At the DFT-PBEsol level, YSeF (P-6m2) shows an elastic constant C13 of 44.08 GPa, an elastic constant C33 of 164.2 GPa, an elastic constant C44 of 47.38 GPa and a Poisson's ratio (Hill average) of 0.285. At the DFT-r2SCAN level, the (001) surface of CrB4 (chromium tetraboride) (Pnnm) (7.1 Å film) shows a density of states within about 0.2 eV of the Fermi level of 0.252 states/eV per atom, a spin polarisation near the Fermi level of -33.00 % and a largest spin moment on one atom of 1.301 μB.